Computed values

At the LDA level, a neutral Zr-on-Ga antisite in ZrGaAl (Pnma) (24-atom cell) shows a density of states within about 0.4 eV of the Fermi level of 0.458 states/eV per atom.
According to HSE06, Sc2CuAl (P4/mmm, No. 123) has a density of states within about 0.4 eV of the Fermi level of 0.485 states/eV per atom.
At the PBEsol level, Sc_Mo in Ba2MoCrO6 (Fm-3m, No. 225) (substitution level 1/4) shows a density of states within about 0.4 eV of the Fermi level of 0.233 states/eV per atom, a spin polarisation near the Fermi level of 12.25 %, a net spin moment of the cell of 9.971 μB and a largest spin moment on one atom of 2.133 μB.
At the HSE06 level, La4SiAs2Se (P2/m) (remark: doubtful: the average over energy may be far from the value at the Fermi level itself, and can even change the other way) shows a density of states within about 0.4 eV of the Fermi level of 0.173 states/eV per atom.
According to rVV10, Ga_Al in Cu3AlTe4 (P-43m, No. 215) (substitution level 1/4) has a density of states within about 0.4 eV of the Fermi level of 0.498 states/eV per atom.
At the vdW-DF-C09 level, In_Sn in SnGe3 (I-42d, No. 122) (substitution level 1/8) shows a density of states within about 0.4 eV of the Fermi level of 0.136 states/eV per atom.
At the LAK level, Fe_Mo (site 3 of 4) in Hf2Mo2C3Si (P3m1, No. 156) (dopant: Fe, 25%) shows a density of states within about 0.4 eV of the Fermi level of 0.388 states/eV per atom.
At the optB88-vdW level, Ir_La[0] in La3IrNi2Sn3 (P31m, No. 157) (27-atom host supercell) shows a density of states within about 0.4 eV of the Fermi level of 0.569 states/eV per atom.